Computed values

[DFT-HSE06] Cu4CdZnSn2S8 in P-42m: optical birefringence at a wavelength of 248 nm based on the HSE06 electronic structure = 0.068, n(248 nm, HSE06) = 3.02
[DFT-HSE06] Na3Mg2SbS6 in C2/m: optical birefringence at a wavelength of 248 nm based on the HSE06 electronic structure = 0.133, n(248 nm, HSE06) = 2.85